Formula, Case, Theory, Remark, "Core-level S 2p3/2 binding energy (from the Fermi level, calibrated to one measured line) [eV]"
"distorted, bare (100) slab of cubic TaN", "S atom (bonded to H and C, and to Ta of the surface) of intact adsorbed BuSH, adsorbed at an areal density of 0.65/nm²", r2SCAN ΔSCF on r2SCAN+rVV10 geometries, "its lab check passed, but had no case like this; the thin slab distorts; the surface is metastable, as it has a lower form; the slab is probably too thin, so it may be 0.4 eV off", 164.49